Within PBE0, HfS2Br2 in No. 12 (biaxially strained by +4.5% in the (001) plane) is found to have a computed E_gap of 3.2 eV.

LaAlOSe2 in No. 129 was studied in HSE06, where its computed E_gap equals 2.2 eV.

Na4AuI2Cl in No. 2 was studied in r2SCAN, where its computed E_gap equals 2.6 eV.

MgMnSe2 in P4/mmm was studied in HSE06 (remark: not the ground state; doubtful), where its computed E_gap equals 1.2 eV.

Ta2Nb2VC5 in No. 160 (+1.5% (0001) biaxial strain, out-of-plane dimension fixed) was studied in rMS-RPBEl, where its computed E_gap equals 0.0 eV.

Within HSE06, CrAlF6 in No. 225 is found to have a computed E_gap of 5.3 eV.

Within WC, W2Mo3N5 in P-6m2 is found to have a computed E_gap of 0.0 eV.

Sr2FeAsO6 in No. 87 (FM spin arrangement) was studied in HSE06, where its computed E_gap equals 2.5 eV.

Within HSE06, B3AlSb3As in No. 25 is found to have a computed E_gap of 0.5 eV.

FeCo4Pt6Cu in No. 25 was studied in HSEsol, where its computed E_gap equals 0.0 eV.

RuCo6Ag3 in No. 156 (+1.2% strain applied along the [1-100] axis) was studied in HSE06, where its computed E_gap equals 0.0 eV.

In2Al4N5As in No. 156 (lattice fixed to that of Ga2Al4N5As) was studied in HSE06, where its computed E_gap equals 0.0 eV.

In the lab, unstrained Cu2HgGeS4 (high-temperature orthorhombic, Pmn21) shows a band gap of 1.6 eV. stannite Cu2HgGeS4 (+2% strain applied along the [100] axis) was studied in sX-LDA, where its computed E_gap equals 1.2 eV.

Within r2SCAN, Ag4CdHgSn2S4Se4 in P1 is found to have a computed E_gap of 0.2 eV.

Within HSEsol, FeTe in P63/mmc is found to have a computed E_gap of 0.0 eV.

Zr4C2AsO in No. 166 was studied in PBEsol, where its computed E_gap equals 0.0 eV.